solid Sr(C5Me5)2(C4H10O) (C4H10O has SMILES CCOCC), molecular crystal, space group P212121, 4 formula units per primitive cell, an ordered model of a disordered crystal by rev-vdW-DF2 → average strontium–oxygen bond length 2.558 angstrom, average strontium–carbon bond length 2.814 angstrom, closest approach of carbon and hydrogen atoms in different molecules 2.40 angstrom, minimum intermolecular H–H distance 2.09 angstrom, minimum intermolecular C–C distance 3.42 angstrom